{"compound": "transition-state structure for O diffusing into the Rh(111) slab", "system": "end states: most stable surface site and most stable subsurface site down to 2.15 Å, moving atom: the most weakly adsorbed of 3 O per cell (5.3 nm⁻²), others remain adsorbed", "method": "rev-vdW-DF2", "largest atomic displacement in the host lattice caused by all the cell's oxygen atoms together [angstrom]": 0.92, "elastic energy stored in the cell's host lattice by all its oxygen atoms [eV]": 2.00}
{"compound": "subsurface interstitial H in stepped Ir(211)", "system": "7 H* per cell, areal density 9.6 nm⁻², weakest-binding one moved to its minimum-energy site in the first 2.15 Å under the surface, other H* staying adsorbed", "method": "rev-vdW-DF2", "largest atomic displacement in the host lattice caused by all the cell's hydrogen atoms together [angstrom]": 0.10, "elastic energy stored in the cell's host lattice by all its hydrogen atoms [eV]": 0.31}
{"compound": "nitrogen interstitial in the subsurface region of Mo(110)", "system": "3 N* per cell, areal density 5.3 nm⁻², weakest-binding one moved to its minimum-energy site in the first 2.15 Å under the surface, other N* staying adsorbed", "method": "rev-vdW-DF2", "largest atomic displacement in the host lattice caused by all the cell's nitrogen atoms together [angstrom]": 0.69, "elastic energy stored in the cell's host lattice by all its nitrogen atoms [eV]": 2.11}
{"compound": "transition state for diffusion of H into the Al-terminated θ-CuAl2(001) surface", "system": "the most weakly bound atom of an adsorbed layer of 9.6 H atoms/nm² (7 per cell), with the others left on the surface, between its most stable site up to 2.15 Å deep and that 2.15 to 5 Å deep", "method": "rev-vdW-DF2", "remark": "the saddle leads to a state with another adatom moved", "largest atomic displacement in the host lattice caused by all the cell's hydrogen atoms together [angstrom]": 0.94, "elastic energy stored in the cell's host lattice by all its hydrogen atoms [eV]": 1.21}